According to r2SCAN+U, Li3Co2RuO6 [C2] has a formation energy from the elements of -1.7 eV per atom.
At the r²SCAN level, CuScS2 [P1] shows a formation energy from the elements of -1.5 eV per atom.
At the r2SCAN+U level, Fe2Ca3Ge3O12 [#230] shows a formation energy from the elements of -2.4 eV per atom.
According to r²SCAN, Au2La [#191] has a formation energy from the elements of -0.9 eV per atom.